O3RbTa (space group No. 38) / r2SCAN / wavenumber of the lowest-lying optical phonon at the Brillouin zone centre (negative if imaginary): 40.87 cm^-1
BaClF (space group No. 129), cell parameters taken from PbFCl / PBE / wavenumber of the lowest-lying optical phonon at the Brillouin zone centre (negative if imaginary): 81.73 cm^-1